## MoCl2* → MoCl* + Cl* on the Si-terminated Mo5Si3(110) surface
harmonic transition-state theory on optB88-vdW//rev-vdW-DF2 results
remark: the same calculation in rev-vdW-DF2 missed its lab check on barriers; the barrier may be too low, as DFT didn't follow the whole path
log10 k_fwd (s⁻¹) at 200 °C: 1.0
log10 k_fwd (s⁻¹) at 300 °C: 3.2
log10 k_fwd (s⁻¹) at 400 °C: 4.7
log10 of the reverse rate constant in s⁻¹ at 300 °C, per site at unit coverages: 4.0

## wurtzite GaN (0001) slab model (space group P63mc, 6 cation layers, no substrate), 2×2 cell, with 3 × (OH⁻ added on the positive face and H⁺ added on the negative face) per 35 Å² cell
one-shot HSE06 on r2SCAN+rVV10 orbitals and geometries results
remark: not checked against measurements; sensitive to the arrangement of H; the k-mesh can miss a band edge
EA (bulk band edge, positive polar face): 2.52 eV

## Mo(110) with no preadsorbed species, band of the C-H stretch of CH3 bonded to three Mo (one mode per cell) at the reacting site after the step AlMe2(OiPr) → AlMe(OiPr)* + Me*, 1.1 nm² cell
GGA-PBEsol results
remark: the product may have lower forms
average bond length for the stretching mode: 1.126 Å

## alpha-Al2O3 [R-3c], Co interstitial, charge +1, spin 1, about S6 symmetry, nucleus: Co with 6 O at 2.05 Å and 2 Al at 2.18 Å, part of the defect and with the most spin
HSE results
local spin population from Voronoi analysis: 1.840 electrons
p-orbital spin population in the atom's PAW sphere: 0.004 electrons
d-orbital spin population in the atom's PAW sphere: 1.837 electrons

## (N, F) co-doped BaZrO3 perovskite (1 N and 1 F on O sites per 8 f.u.), lowest arrangement found, stress-free, space group Pmm2
GGA-PBEsol results
remark: not checked against measurements; its symmetry isn't settled
wavenumber of the lowest-lying optic mode at the Brillouin-zone centre (40-atom cell, no LO–TO splitting): 19 1/cm
maximum optical phonon frequency at Γ (40-atom cell, LO–TO splitting neglected): 896 1/cm

## lone Ru adatom on two epitaxial Cu monolayers strained to the in-plane lattice of the underlying W(110)
r2SCAN+rVV10 results
remark: a lower site may have been missed; probably depends on the cell's size; functionals disagree on its spin; the added element's arrangement is assumed
distance to the closest Cu atom at the transition state for the easiest surface hop: 2.37 Å
saddle-point height over the outermost atom of the clean surface, lowest-energy hopping path: 0.25 Å
Bader charge at the transition state for the most favourable hop: -0.12 e
adatom local spin magnetic moment, magnitude, by Hirshfeld analysis at the saddle of the minimum-barrier hop: 1.67 Bohr magnetons

## hydroxylated monoclinic HfO2(-111), with 2.3 terminal OH, 2.3 bridging OH and 2.3 H2O per nm², reaction O-H* + Ta(NMe2)5 → O-Ta(NMe2)4* + HNMe2 (first ligand exchange), 1.31 nm² cell
r2SCAN+rVV10 results
d(H–N) at the TS (bond formed): 1.52 Å
d(Ta–O) at the TS (bond formed): 2.29 Å
transition-state interatomic distance of the O–H bond broken in the reaction: 1.08 Å
transition-state interatomic distance of the Ta–N bond broken in the reaction: 2.18 Å
lower-bound estimate of the transition structure's imaginary frequency: 102 1/cm

## [Zr(C2O4)2(OH)(H2O)3]⁻(aq), dodecahedral, singlet, ligand bound by 4 carboxyl O; ligand, in any protonation state: oxalate
B3LYP-D4/C-PCM with no outer waters results
highest harmonic frequency: 3827 1/cm

## interstitial C near the interface of HfO2/SiO2 on Si(001) (model 2), 0.1 Å into the amorphous SiO2 from interface 3, the second interface of SiO2 with HfO2, bonded to 2 O + 1 Si at charge +2, bonded to 1 Hf + 1 O + 1 Si at charge -1
r²SCAN results
remark: one site in one model; a metastable level in HSE06; includes a wider rearrangement of the stack; not converged with the cell's size; the same calculation in HSE06 missed its lab check
(+2/+1) charge transition level above the Si VBM: 0.37 eV
(+1/0) charge transition level above the Si VBM: 0.19 eV

## zinc blende GaAs, Ga-S pair (Ga_As–S_As), charge 0, spin 1/2, about C1 symmetry, nucleus: Ga with 1 Ga at 2.38 Å, 2 As at 2.47 to 2.49 Å and 1 S at 2.52 Å, 2.38 Å from the atom with the most spin
DD-PBE0 on HSE06 geometries results
remark: sensitive to the k-mesh
local spin population from Voronoi analysis: 0.015 electrons

## free-standing pentagonal PdS2 ML with Ag on one Pd site
rev-vdW-DF2 results
q at EF = E_VBM + Eg/2: 0.00 e

## amorphous 1:4:1 indium-gallium-zinc oxide, O atom (neighbours Ga at 1.79 Å (which has 4 O), Ga at 1.88 Å (5 O), Ga at 2.21 Å (5 O); 3.57 Å from the defect) at an O vacancy (charge +2; the missing O was bonded to 1 In, 2 Ga and 1 Zn; nearest metals In at 2.4 Å, Ga at 2.5 Å, Zn at 2.7 Å, Ga at 2.8 Å and Zn at 3.2 Å)
r2SCAN ΔSCF results
remark: not checked against measurements; a learned potential made the glass; includes a lasting rearrangement of the glass; without the cell's charged background, about 0.2 eV higher per unit of positive charge
O 1s core-level binding energy shift relative to the O average in the defect-free film: -0.43 eV